vanadium tetrafluoride (VF4) (I4/mmm); r2SCAN+U+rVV10; K0 57 GPa
CdMn3Ti2O8 (Imm2); r2SCAN+U; formation enthalpy -2.46 eV/atom